Simulation summary

With r2SCAN+U+rVV10, we obtain for Fe(BF4)2 [C2/m] a mean-field critical temperature of 1.4 K, a TCW of -1.3 K, a magnon bandwidth W of 0.19 meV, a maximum magnon propagation speed of 0.13 km/s and a minimum spin-wave velocity of 0.01 km/s.

Calculations on Co3Mn3Sb2O16 [No. 1] with r2SCAN+U shifted to the HSE06 gap yield a theoretical offset of the absorption onset above the band gap of 0.06 eV, a direct absorption edge (α = 10 μm⁻¹) of 3.33 eV, a direct absorption coefficient at 589 nm of 0.00 per μm and a theoretical maximum power conversion efficiency of a 0.5 μm thick solar cell from direct absorption of 9.4 %.

With r2SCAN+rVV10 shifted to the HSE06 gap, we obtain for Hg3(SO4)2(OH)2·H2O [No. 15] a long-wavelength index of refraction of 1.81, an electronic contribution to the dielectric constant of 3.27, a real part of the complex refractive index at 589 nm of 1.84, an optical anisotropy Δn in the long-wavelength limit of 0.102, a birefringence (λ = 589 nm) of 0.113 and an Abbe coefficient of 42.

With r2SCAN+U, we obtain for SrNi2TeO6 [R3] a formation enthalpy of -1.64 eV/atom.

With r2SCAN, we obtain for CaCoRuAs2 [No. 119] an occupation n_3d per Co atom of 8.0, a Co 3d-band center vs. EF (occupied states) of -1.78 eV, an occupation n_4d per Ru atom of 7.5, a Ru 4d-band center vs. EF (occupied states) of -3.00 eV, an occupation n_4s per As atom of 1.7 and an As 4s-band center vs. EF (occupied states) of -12.12 eV.

With r2SCAN, we obtain for Hf2PdCu3Al2 [No. 156] a ρ × λ (worst axis) of 43.6 ×10⁻¹⁶ Ω m².

With r2SCAN, we obtain for Ta3Ni4 [No. 139] an ε2^inter(3 eV) of 25 and an ε2^inter(5 eV) of 12.

With r2SCAN, we obtain for La3PtGa10 [No. 47] a DOS at EF with SOC of 0.30 per eV per atom.

Calculations on CaV2O4 [P21/m] with r2SCAN+U yield an average Bader volume of Ca of 12.6 Å³, an average Bader volume of V of 7.8 Å³ and an average Bader volume of O of 13.9 Å³.

Calculations on MgGaRhO4 [No. 74] with r2SCAN yield a shear elastic modulus of 83.3 GPa, a Young's modulus of 220 GPa, a Poisson coefficient of 0.32, a mass density of 5.93 g/cm^3, a bulk modulus of 200 GPa and an AU of 0.09.

Calculations on RbMoH2Cl8 [P-1] with r2SCAN+U+rVV10 shifted to the HSE06 gap yield a 589 nm refractive index along an indicatrix axis inclined at 39° to a of 2.17, a refractive index at 589 nm at 28° to the c axis of 2.29 and a refractive index n at 23° from [010] (λ = 589 nm) of 2.47.

Calculations on TiPdAs [No. 189] with r2SCAN yield a d ln μ/d ln V of the magnetic moment μ of 1.49 and a bulk modulus of 150 GPa.

With r2SCAN, we obtain for TiNb2Sb [No. 40] an ε2^inter(0.5 eV) of 80, an ε2^inter(0.75 eV) of 43, an ε2^inter(1 eV) of 37, an ε2^inter(1.25 eV) of 35, an ε2^inter(1.5 eV) of 34 and an ε2^inter(2 eV) of 26.

Calculations on CaThCl6 [No. 148] with r2SCAN+rVV10 yield a nearest-neighbour bond length d(Th–Cl) of 2.69 Å and a nearest-neighbour bond length d(Ca–Cl) of 2.73 Å.

With r2SCAN+rVV10, we obtain for RbAgCaCl4 [P21/m] a Vzz(Rb) of -3.22 ×10²¹ V/m², an EFG asymmetry (Rb) of 0.28, a size of the Rb NMR quadrupolar coupling CQ of 10.4 MHz, a highest zero-field quadrupole resonance frequency of the Rb nuclei of 5.27 MHz, a Vzz(Ag) of 4.47 ×10²¹ V/m² and an EFG asymmetry (Ag) of 0.97.

Calculations on Sr3Ag4Si2 [No. 12] with r2SCAN yield a Sr 4d partial density of states at the Fermi level per eV per Sr atom of 0.34, an Ag 4d partial density of states at the Fermi level per eV per Ag atom of 0.066 and a Si 3p partial density of states at the Fermi level per eV per Si atom of 0.92.

With r2SCAN, we obtain for Fe12P5 [No. 155] a d ln μ/d ln V of the magnetic moment μ of 1.18 and a bulk modulus of 175 GPa.

With r2SCAN+rVV10, we obtain for Y4PtPTe2 [No. 10] a reflectance at a wavelength of 450 nm of 34 %, a reflectance at a wavelength of 550 nm of 28 %, a reflectance at a wavelength of 633 nm of 22 % and a reflectance at a wavelength of 650 nm of 21 %.

With r2SCAN, we obtain for ScPdAgAu [No. 119] a DOS at EF with SOC of 0.40 per eV per atom.

Calculations on Tl2CdSiS4 [No. 121] with r2SCAN+rVV10 yield an average Bader volume of Tl of 26.5 Å³, an average Bader volume of Cd of 19.3 Å³, an average Bader volume of Si of 5.9 Å³ and an average Bader volume of S of 28.6 Å³.

With r2SCAN+rVV10, we obtain for Tl2MgSnS4 [No. 121] an electron density-of-states effective mass of 0.38 m_e, an effective DOS Nc (T = 300 K) of 6e+18 cm^-3, a CB1–CB2 separation of 1.65 eV, an effective mass of holes of 0.59 m_e, a mh* (DOS) of 0.85 m_e and a Nv at 300 K of 2e+19 cm^-3.

Calculations on BaMgO2 [No. 63] with r2SCAN yield a nearest-neighbour bond length d(Mg–O) of 1.95 Å and a nearest-neighbour bond length d(Ba–O) of 2.77 Å.

With r2SCAN+rVV10, we obtain for Cu2MgAlTe4 [I-42m] a bulk modulus B of 53 GPa.

With r2SCAN+rVV10, we obtain for the 121Sb Mössbauer spectrum of DyZrSb [No. 139] a δIS (Sb, rel. to InSb) of 2.12 mm/s, an electric quadrupole interaction parameter eQV_zz for antimony of -0.98 mm/s, a Vzz(Sb) of 2.23 ×10²¹ V/m² and an EFG asymmetry (Sb) of 0.03.

With r2SCAN, we obtain for BaScOsO6 [No. 149] an average Bader volume of Ba of 26.0 Å³, an average Bader volume of Sc of 8.4 Å³, an average Bader volume of Os of 9.5 Å³ and an average Bader volume of O of 15.9 Å³.

Calculations on Cu3O4 [No. 14] with r2SCAN yield a Cu 3d partial density of states at the Fermi level per eV per Cu atom of 0.36 and an O 2p partial density of states at the Fermi level per eV per O atom of 0.31.

With r2SCAN+rVV10, we obtain for BaUI6 [No. 9] an electron band mass of 9.30 m_e.

Calculations on YCrB4 [No. 55] with r2SCAN yield a d ln μ/d ln V of the magnetic moment μ of 2.09 and a bulk modulus of 202 GPa.

Calculations on Li2ZrGeS4 [No. 10] with r2SCAN shifted to the HSE06 gap yield a long-wavelength index of refraction of 3.05, an electronic contribution to the dielectric constant of 9.33, a real part of the complex refractive index at 589 nm of 3.91, an optical anisotropy Δn in the long-wavelength limit of 0.717, a birefringence (λ = 589 nm) of 1.950 and a direct absorption edge (α = 1 μm⁻¹) of 1.68 eV.

With r2SCAN, we obtain for FeCo3Ga4 [No. 123] a d ln μ/d ln V of the magnetic moment μ of 2.43 and a bulk modulus of 158 GPa.

With r2SCAN, we obtain for Sc4GaTe2Se [No. 10] an unscreened free-carrier plasma energy ħω_p of 3.11 eV, a smallest principal Drude plasma energy ħω_p of 2.72 eV, a lowest plasmon energy of 16.63 eV, a solar absorptivity of the opaque material of 58 %, a light transmittance τv of a 10 nm layer of 45 % and a hyperbolic window width of 0.00 eV.

With r2SCAN+rVV10, we obtain for CsKCdBr4 [No. 11] a formation enthalpy of -1.60 eV/atom.